[r2SCAN with spin–orbit coupling] chalcopyrite Ga0.5Al0.5As, electrons: highest power factor over relaxation time (300 K) = 22 ×10¹⁰ W/(m K² s), highest power factor over relaxation time (600 K) = 72 ×10¹⁰ W/(m K² s), highest power factor over relaxation time (900 K) = 130 ×10¹⁰ W/(m K² s)
[r2SCAN+U and HSE06] ZrVO4 (P2/c): electronic permittivity = 5.53, ionic permittivity = 19.2, refractive index = 2.35, birefringence = 0.160, reflectance below the gap = 0.163, electronic polarisability = 8.98 Å³ per formula unit
[DFT (r2SCAN)] terbium gold antimonide Tb3Au3Sb4 (I-43d), calculated at 300 K: frequency below which heat is carried (50%) = 25 cm-1, frequency below which heat is carried (90%) = 67 cm-1
[DFT (r2SCAN)] melilite-type MgEu2Si2O7: rms displacement along one axis at 0 K (Eu) = 0.036 Å, rms displacement along one axis at 0 K (Mg) = 0.050 Å, rms displacement along one axis at 0 K (Si) = 0.042 Å, rms displacement along one axis at 0 K (O) = 0.059 Å
[r2SCAN and r2SCAN+rVV10] OsO3F2 (P21/c): highest polar longitudinal frequency = 1035 cm-1
[r2SCAN+rVV10] cesium beryllium chromium selenide CsBeCrSe3 (Cmcm): mean on site force constant (Cs) = 35 N/m, mean on site force constant (Be) = 104 N/m, mean on site force constant (Cr) = 149 N/m, mean on site force constant (Se) = 117 N/m
[r2SCAN+U] zinc nickel platinum oxide ZnNiPtO4 (Imma): volume = 11.0 Å³ per atom
[r2SCAN+rVV10] Hg3SeS2 (Cmc2_1) (remark: without LO-TO splitting): highest zone-center phonon frequency = 278 cm⁻¹
[DFT (r2SCAN)] calcium hafnium tungsten oxide CaHf2WO8 (Cmmm) (remark: without LO-TO splitting): highest zone-center phonon frequency = 879 cm⁻¹
[r2SCAN and HSE06] Gd3MnAlS7 (P63) (remark: signs depend on the cell's orientation): piezoelectric strain coefficient (d14) = 0.2 pC/N, piezoelectric strain coefficient (d15) = 0.6 pC/N, piezoelectric strain coefficient (d31) = 4.9 pC/N, piezoelectric strain coefficient (d33) = -17.6 pC/N
[DFT (r2SCAN)] Sr2ZnO3 (Pnma): electronic permittivity = 3.78, ionic permittivity = 9.44, refractive index = 1.94, birefringence = 0.041, reflectance below the gap = 0.103, electronic polarisability = 10.1 Å³ per formula unit
[DFT (r2SCAN)] SrZn5 (P6/mmm): rms displacement along one axis at 0 K (Sr) = 0.043 Å, rms displacement along one axis at 0 K (Zn) = 0.049 Å